Within PET-OMat-S (machine-learned potential), LaYPt4Ga4 [No. 99] (16 GPa) is found to have a V/N of 17.3 Å³ per atom.
Within DFT-r2SCAN, Ta6AlSiC4 [No. 187] is found to have a cell length a of 3.109 angstrom, a lattice parameter c of 18.64 angstrom, a crystal density of 12.65 g/cm3 and an average nearest-neighbor distance ⟨d_NN⟩ of 2.288 angstrom.